Calculated properties

film of hexagonal MoTe<sub>2</sub> (0001) on tetragonal HgCdTe<sub>2</sub> (112) [zincblende (110)] / r²SCAN+rVV10 with HSE06 band edges / hole barrier from the film into the substrate 0.02 eV / electron barrier from the substrate into the film 0.79 eV